At the r2SCAN+rVV10 level, a surface O atom (bonded to 2 Zn, and to Ga of the adsorbate; 0.2 Å above the adsorbate-free surface's top heavy atom) beside the adsorbed product of the step O-GaMe2* + H2O → O-GaMe(OH)* + CH4 (earlier: GaMe3 binds at O-H and loses Me as CH4) on hydroxyl-terminated wurtzite ZnO(0001) with bridging OH at a surface density of 5.6 nm⁻² (adsorption density 0.92 nm⁻²) (remark: the slab has an unscreened polarization field; the product may have lower forms) shows a shortest O–Zn bond length of 1.96 Å, a maximum bond distance r_max(O–Zn) of 2.12 Å and a d(O–Ga_ads) of 1.81 Å.